When Al2NiPtCo2 in #115 is calculated with HSE06 (remark: doubtful), the net moment is 0.57 μB/atom.

We ran RPA@r²SCAN on BiAgF4 in #123 and found that its energy of formation is -2.00 eV/atom.

When Sn3CdZnO8 in #8 (+0.5% uniaxial strain along [010]) is calculated with PET-MAD-S 1.6 (machine-learned potential), the volume is 13.1 Å³/atom.

When Cu2AgPS4 in #31 (+2.4% uniaxial strain along [010]) is calculated with PBEsol, the volume is 18.1 Å³/atom.

We ran PBEsol on SnCdAg2STe3 in #8 (-2% uniaxial strain along [010]) and found that its lowest optical phonon at the zone centre (negative if imaginary) is 28.11 cm⁻¹.

When γ′-trinickel aluminide in #221 (+2.4% biaxial strain in the (110) plane) is calculated with SOGGA (remark: without LO-TO splitting), the top optical phonon is 351 cm-1.

We ran HSE06 on AlNi2Mg in #123 (on the lattice of MgPt2Al) and found that its calculated band gap is 0.00 eV.

We ran RPA@r²SCAN on Au4Ag2ZnCd in I4/mmm and found that its energy of formation is -0.12 eV/atom.